Compound & Space group & System & Theory & Remark & Result \\
\hline
cubic Al1 Ru1 & Pm-3m & unsupported Ø 0.44 nm nanowire with [111] axial orientation, made, 6-atom Al3Ru3 repeat unit, axial transport at 300 K & RPBE on rescaled r2SCAN geometries & not checked against measurements & G_ball 1.98 G₀; conductance per unit cross-section in the ballistic limit 0.969 ×10¹⁵ S/m²; ballistic G/A as a fraction of the bulk value 0.717; σ/σ_bulk (same constant τ) 0.551; relative contribution of the majority spin channel to the total ballistic conductance 49 % \\
cubic W & Im-3m & unsupported Ø 0.44 nm nanowire with [100] axial orientation, made, 3 atoms/cell, 300 K, I ∥ wire axis & RPBE on rescaled r2SCAN geometries & not checked against measurements; another spin state competes & ballistic conductance at -0.2 eV relative to the Fermi level 2.28 G₀; ballistic conductance at -0.1 eV relative to the Fermi level 2.71 G₀; ballistic conductance at +0.1 eV relative to the Fermi level 2.76 G₀; ballistic conductance at +0.2 eV relative to the Fermi level 3.41 G₀ \\
cubic Al1 Pt1 & P2_13 & unsupported Ø 0.42 nm nanowire with [111] axial orientation, made, 8-atom Al4Pt4 repeat unit, axial transport at 300 K & PBEsol + non-self-consistent spin-orbit coupling on rescaled r2SCAN geometries & not checked against measurements; partly reconstructed from the ideal cut; gapped, so only thermal carriers conduct and the value is very unsure & G_ball 0.0028 G₀; conductance per unit cross-section in the ballistic limit 0.0016 ×10¹⁵ S/m²; ballistic G/A as a fraction of the bulk value 0.0079; σ/σ_bulk (same constant τ) 0.0027 \\
MoP & P-6m2 & free-standing 0.63 nm diameter [10-10] nanowire, 12 atoms per repeat, as Mo6P6, 300 K, current along the wire & PBEsol + non-self-consistent spin-orbit coupling on rescaled r2SCAN geometries & not checked against measurements; partly reconstructed from the ideal cut & ballistic conductance at -0.2 eV relative to the Fermi level 1.99 G₀; ballistic conductance at -0.1 eV relative to the Fermi level 1.95 G₀; ballistic conductance at +0.1 eV relative to the Fermi level 1.42 G₀; ballistic conductance at +0.2 eV relative to the Fermi level 0.918 G₀ \\
ZrN & Fm-3m & free-standing 0.81 nm diameter [110] nanowire, 14 atoms per repeat, as Zr7N7, 300 K, current along the wire & r2SCAN meta-GGA & not checked against measurements; magnetic here, unlike the bulk, perhaps spuriously; a lower magnetic state may have been missed & G_ball 1.92 G₀; conductance per unit cross-section in the ballistic limit 0.287 ×10¹⁵ S/m²; ballistic G/A as a fraction of the bulk value 0.254; σ/σ_bulk (same constant τ) 0.103; relative contribution of the majority spin channel to the total ballistic conductance 49 % \\
hexagonal Co & P6_3/mmc & unsupported Ø 0.98 nm nanowire with [2-1-10] axial orientation, made, 18 atoms/cell, 300 K, I ∥ wire axis & GGA-PBEsol & not checked against measurements; a lower magnetic state may have been missed & ballistic conductance at -0.2 eV relative to the Fermi level 12.4 G₀; ballistic conductance at -0.1 eV relative to the Fermi level 14.0 G₀; ballistic conductance at +0.1 eV relative to the Fermi level 14.4 G₀; ballistic conductance at +0.2 eV relative to the Fermi level 14.1 G₀ \\
cubic Al1 Ir1 & Pm-3m & unsupported Ø 0.57 nm nanowire with [110] axial orientation, made, 8-atom Al4Ir4 repeat unit, axial transport at 300 K & RPBE on rescaled r2SCAN geometries & not checked against measurements & ballistic conductance at -0.2 eV relative to the Fermi level 2.26 G₀; ballistic conductance at -0.1 eV relative to the Fermi level 1.23 G₀; ballistic conductance at +0.1 eV relative to the Fermi level 1.82 G₀; ballistic conductance at +0.2 eV relative to the Fermi level 3.70 G₀ \\
orthorhombic Rh1 Si1 & Pnma & unsupported Ø 0.47 nm nanowire with [001] axial orientation, made, 8-atom Rh4Si4 repeat unit, axial transport at 300 K & RPBE on rescaled r2SCAN geometries & not checked against measurements; partly reconstructed from the ideal cut; gapped, so only thermal carriers conduct and the value is very unsure & G_ball 0.0263 G₀; conductance per unit cross-section in the ballistic limit 0.0116 ×10¹⁵ S/m²; ballistic G/A as a fraction of the bulk value 0.0512; σ/σ_bulk (same constant τ) 0.0265 \\
tetragonal As1 Nb1 & I4_1md & unsupported Ø 1.02 nm nanowire with [100] axial orientation, made, 16-atom Nb8As8 repeat unit, axial transport at 300 K & RPBE on rescaled r2SCAN geometries & not checked against measurements; partly reconstructed from the ideal cut & ballistic conductance at -0.2 eV relative to the Fermi level 4.25 G₀; ballistic conductance at -0.1 eV relative to the Fermi level 2.47 G₀; ballistic conductance at +0.1 eV relative to the Fermi level 2.90 G₀; ballistic conductance at +0.2 eV relative to the Fermi level 3.89 G₀ \\
tetragonal As1 Ta1 & I4_1md & unsupported Ø 1.24 nm nanowire with [100] axial orientation, made, 24-atom Ta12As12 repeat unit, axial transport at 300 K & RPBE on rescaled r2SCAN geometries & not checked against measurements; partly reconstructed from the ideal cut; its moments gain little, and may vanish with more k-points & G_ball 1.91 G₀; conductance per unit cross-section in the ballistic limit 0.120 ×10¹⁵ S/m²; ballistic G/A as a fraction of the bulk value 2.95; σ/σ_bulk (same constant τ) 0.664; proportion of the ballistic conductance G_bal in the spin channel with the higher transmission 61 % \\
tetragonal Mo2 N1 & I4_1/amd & unsupported Ø 0.59 nm nanowire with [001] axial orientation, made, 18-atom Mo12N6 repeat unit, axial transport at 300 K & r2SCAN meta-GGA & not checked against measurements & ballistic conductance at -0.2 eV relative to the Fermi level 1.99 G₀; ballistic conductance at -0.1 eV relative to the Fermi level 0.720 G₀; ballistic conductance at +0.1 eV relative to the Fermi level 0.527 G₀; ballistic conductance at +0.2 eV relative to the Fermi level 2.25 G₀ \\
cubic Ir & Fm-3m & unsupported Ø 0.82 nm nanowire with [110] axial orientation, made, 10 atoms/cell, 300 K, I ∥ wire axis & r2SCAN meta-GGA & not checked against measurements; magnetic here, unlike the bulk, perhaps spuriously; functionals differ widely on its moments & G_ball 11.0 G₀; conductance per unit cross-section in the ballistic limit 1.62 ×10¹⁵ S/m²; ballistic G/A as a fraction of the bulk value 0.807; σ/σ_bulk (same constant τ) 0.474; relative contribution of the majority spin channel to the total ballistic conductance 48 % \\
Pt & Fm-3m & free-standing 1.01 nm diameter [100] nanowire, 21 atoms per repeat, 300 K, current along the wire & RPBE on rescaled PBEsol geometries & not checked against measurements & G_ball 12.5 G₀; conductance per unit cross-section in the ballistic limit 1.16 ×10¹⁵ S/m²; ballistic G/A as a fraction of the bulk value 0.561; σ/σ_bulk (same constant τ) 0.306 \\
cubic Mo & Im-3m & unsupported Ø 1.01 nm nanowire with [100] axial orientation, made, 16 atoms/cell, 300 K, I ∥ wire axis & RPBE on rescaled r2SCAN geometries & not checked against measurements & ballistic conductance at -0.2 eV relative to the Fermi level 10.0 G₀; ballistic conductance at -0.1 eV relative to the Fermi level 11.8 G₀; ballistic conductance at +0.1 eV relative to the Fermi level 13.6 G₀; ballistic conductance at +0.2 eV relative to the Fermi level 16.4 G₀ \\
CoSi2 & Fm-3m & free-standing 1.32 nm diameter [110] nanowire, 41 atoms per repeat, as Co14Si27, 300 K, current along the wire & r2SCAN meta-GGA & not checked against measurements; magnetic here, unlike the bulk, perhaps spuriously; functionals differ widely on its moments; its moments gain little, and may vanish with more k-points; another spin state competes & G_ball 10.0 G₀; conductance per unit cross-section in the ballistic limit 0.568 ×10¹⁵ S/m²; ballistic G/A as a fraction of the bulk value 0.711; σ/σ_bulk (same constant τ) 0.389; proportion of the ballistic conductance G_bal in the spin channel with the higher transmission 52 % \\
orthorhombic Ir1 Si1 & Pnma & unsupported Ø 0.47 nm nanowire with [010] axial orientation, made, 4-atom Ir2Si2 repeat unit, axial transport at 300 K & PBEsol + non-self-consistent spin-orbit coupling on rescaled r2SCAN geometries & not checked against measurements & ballistic conductance at -0.2 eV relative to the Fermi level 1.47 G₀; ballistic conductance at -0.1 eV relative to the Fermi level 1.70 G₀; ballistic conductance at +0.1 eV relative to the Fermi level 1.99 G₀; ballistic conductance at +0.2 eV relative to the Fermi level 2.01 G₀ \\
CuAl2 & I4/mcm & free-standing 0.6 nm diameter [100] nanowire, 12 atoms per repeat, as Al8Cu4, 300 K, current along the wire & RPBE on rescaled r2SCAN geometries & not checked against measurements; partly reconstructed from the ideal cut & ballistic conductance at -0.2 eV relative to the Fermi level 2.89 G₀; ballistic conductance at -0.1 eV relative to the Fermi level 3.22 G₀; ballistic conductance at +0.1 eV relative to the Fermi level 2.91 G₀; ballistic conductance at +0.2 eV relative to the Fermi level 3.87 G₀ \\
cubic Au & Fm-3m & unsupported Ø 0.48 nm nanowire with [110] axial orientation, made, 3 atoms/cell, 300 K, I ∥ wire axis & RPBE on rescaled r2SCAN geometries & not checked against measurements & ballistic conductance at -0.2 eV relative to the Fermi level 2.89 G₀; ballistic conductance at -0.1 eV relative to the Fermi level 2.99 G₀; ballistic conductance at +0.1 eV relative to the Fermi level 3.00 G₀; ballistic conductance at +0.2 eV relative to the Fermi level 3.03 G₀ \\
hexagonal Ru & P6_3/mmc & unsupported Ø 0.99 nm nanowire with [0001] axial orientation, made, 24 atoms/cell, 300 K, I ∥ wire axis & RPBE on rescaled r2SCAN geometries & not checked against measurements; functionals differ widely on its moments & ballistic conductance at -0.2 eV relative to the Fermi level 10.2 G₀; ballistic conductance at -0.1 eV relative to the Fermi level 6.70 G₀; ballistic conductance at +0.1 eV relative to the Fermi level 8.40 G₀; ballistic conductance at +0.2 eV relative to the Fermi level 10.5 G₀ \\
cubic Al & Fm-3m & unsupported Ø 0.87 nm nanowire with [100] axial orientation, made, 15 atoms/cell, 300 K, I ∥ wire axis & r2SCAN meta-GGA & not checked against measurements & ballistic conductance at -0.2 eV relative to the Fermi level 8.79 G₀; ballistic conductance at -0.1 eV relative to the Fermi level 8.23 G₀; ballistic conductance at +0.1 eV relative to the Fermi level 7.62 G₀; ballistic conductance at +0.2 eV relative to the Fermi level 8.08 G₀ \\
hexagonal C1 W1 & P-6m2 & unsupported Ø 0.65 nm nanowire with [10-10] axial orientation, made, 16-atom W8C8 repeat unit, axial transport at 300 K & PBEsol on rescaled r2SCAN geometries & not checked against measurements; functionals differ widely on its moments; gapped, so only thermal carriers conduct and the value is very unsure & G_ball 0.0242 G₀; conductance per unit cross-section in the ballistic limit 0.0057 ×10¹⁵ S/m²; ballistic G/A as a fraction of the bulk value 0.0189; σ/σ_bulk (same constant τ) 0.0056 \\
MoSi2 & I4/mmm & free-standing 1.26 nm diameter [110] nanowire, 42 atoms per repeat, as Mo14Si28, 300 K, current along the wire & r2SCAN meta-GGA & not checked against measurements; magnetic here, unlike the bulk, perhaps spuriously; functionals differ widely on its moments; its moments gain little, and may vanish with more k-points & G_ball 2.94 G₀; conductance per unit cross-section in the ballistic limit 0.184 ×10¹⁵ S/m²; ballistic G/A as a fraction of the bulk value 1.63; σ/σ_bulk (same constant τ) 0.655; relative contribution of the majority spin channel to the total ballistic conductance 45 % \\
CoSi & P213 & free-standing 0.78 nm diameter [100] nanowire, 20 atoms per repeat, as Co10Si10, 300 K, current along the wire & r2SCAN meta-GGA & not checked against measurements; magnetic here, unlike the bulk, perhaps spuriously; functionals differ widely on its moments & G_ball 1.83 G₀; conductance per unit cross-section in the ballistic limit 0.295 ×10¹⁵ S/m²; ballistic G/A as a fraction of the bulk value 4.50; σ/σ_bulk (same constant τ) 7.87; relative contribution of the majority spin channel to the total ballistic conductance 28 % \\
cubic Al1 Ni1 & Pm-3m & unsupported Ø 0.79 nm nanowire with [100] axial orientation, made, 12-atom Al6Ni6 repeat unit, axial transport at 300 K & PBEsol on rescaled r2SCAN geometries & not checked against measurements; functionals differ widely on its moments; its moments gain little, and may vanish with more k-points & ballistic conductance at -0.2 eV relative to the Fermi level 5.07 G₀; ballistic conductance at -0.1 eV relative to the Fermi level 6.02 G₀; ballistic conductance at +0.1 eV relative to the Fermi level 7.86 G₀; ballistic conductance at +0.2 eV relative to the Fermi level 7.36 G₀ \\
Mo3Si & Pm-3n & free-standing 0.42 nm diameter [111] nanowire, 8 atoms per repeat, as Mo6Si2, 300 K, current along the wire & PBEsol + non-self-consistent spin-orbit coupling on rescaled r2SCAN geometries & not checked against measurements; partly reconstructed from the ideal cut & ballistic conductance at -0.2 eV relative to the Fermi level 0.128 G₀; ballistic conductance at -0.1 eV relative to the Fermi level 0.0030 G₀; ballistic conductance at +0.1 eV relative to the Fermi level 0.0054 G₀; ballistic conductance at +0.2 eV relative to the Fermi level 0.207 G₀ \\
orthorhombic Ni1 Si1 & Pnma & unsupported Ø 0.42 nm nanowire with [100] axial orientation, made, 6-atom Ni3Si3 repeat unit, axial transport at 300 K & r2SCAN meta-GGA & not checked against measurements; partly reconstructed from the ideal cut & ballistic conductance at -0.2 eV relative to the Fermi level 1.76 G₀; ballistic conductance at -0.1 eV relative to the Fermi level 0.248 G₀; ballistic conductance at +0.1 eV relative to the Fermi level 0.523 G₀; ballistic conductance at +0.2 eV relative to the Fermi level 1.72 G₀ \\
cubic Ru1 Si1 & Pm-3m & unsupported Ø 0.47 nm nanowire with [100] axial orientation, made, 4-atom Ru2Si2 repeat unit, axial transport at 300 K & r2SCAN meta-GGA & not checked against measurements & G_ball 2.37 G₀; conductance per unit cross-section in the ballistic limit 1.08 ×10¹⁵ S/m²; ballistic G/A as a fraction of the bulk value 2.49; σ/σ_bulk (same constant τ) 1.36 \\
cubic Ta & Im-3m & unsupported Ø 1.32 nm nanowire with [100] axial orientation, made, 25 atoms/cell, 300 K, I ∥ wire axis & r2SCAN meta-GGA & not checked against measurements; magnetic here, unlike the bulk, perhaps spuriously; functionals differ widely on its moments & ballistic conductance at -0.2 eV relative to the Fermi level 23.3 G₀; ballistic conductance at -0.1 eV relative to the Fermi level 23.9 G₀; ballistic conductance at +0.1 eV relative to the Fermi level 21.7 G₀; ballistic conductance at +0.2 eV relative to the Fermi level 20.5 G₀ \\
tetragonal Si2 W1 & I4/mmm & unsupported Ø 1.28 nm nanowire with [001] axial orientation, made, 75-atom W25Si50 repeat unit, axial transport at 300 K & PBEsol on rescaled r2SCAN geometries & not checked against measurements & ballistic conductance at -0.2 eV relative to the Fermi level 11.1 G₀; ballistic conductance at -0.1 eV relative to the Fermi level 12.0 G₀; ballistic conductance at +0.1 eV relative to the Fermi level 8.00 G₀; ballistic conductance at +0.2 eV relative to the Fermi level 7.50 G₀ \\
TaN & P-6m2 & free-standing 0.62 nm diameter [0001] nanowire, 8 atoms per repeat, as Ta4N4, 300 K, current along the wire & RPBE on rescaled r2SCAN geometries & not checked against measurements; partly reconstructed from the ideal cut & ballistic conductance at -0.2 eV relative to the Fermi level 2.03 G₀; ballistic conductance at -0.1 eV relative to the Fermi level 2.28 G₀; ballistic conductance at +0.1 eV relative to the Fermi level 2.06 G₀; ballistic conductance at +0.2 eV relative to the Fermi level 3.29 G₀ \\
tetragonal Al1 Ti1 & P4/mmm & unsupported Ø 0.45 nm nanowire with [100] axial orientation, made, indices of the four-atom cell, 4 atoms per repeat, as Al2Ti2, 300 K, current along the wire & RPBE on rescaled r2SCAN geometries & not checked against measurements & G_ball 1.99 G₀; conductance per unit cross-section in the ballistic limit 0.934 ×10¹⁵ S/m²; ballistic G/A as a fraction of the bulk value 1.10; σ/σ_bulk (same constant τ) 1.16; relative contribution of the majority spin channel to the total ballistic conductance 0.0 % \\
Cu & Fm-3m & free-standing 0.99 nm diameter [111] nanowire, 42 atoms per repeat, 300 K, current along the wire & r2SCAN meta-GGA & not checked against measurements & G_ball 8.15 G₀; conductance per unit cross-section in the ballistic limit 0.815 ×10¹⁵ S/m²; ballistic G/A as a fraction of the bulk value 0.729; σ/σ_bulk (same constant τ) 0.520 \\